Calculated properties

## hydroxylated m-ZrO2(-111) slab with 4.5 bridge-bonded OH per nm² of surface, N atom (bonded to 3 F, and to Zr of the surface) of intact adsorbed NF3, at a coverage of 0.75/nm²
PBEsol ΔSCF on r2SCAN+rVV10 geometries results
remark: not checked against measurements; at best metastable, as a reacted form is lower; less sure, as electrons probably drifted into a level that the hole pulls down; functionals disagree widely
core-level N 1s binding-energy shift (relative to N bonded to 3 F in gaseous NF3): -2.24 eV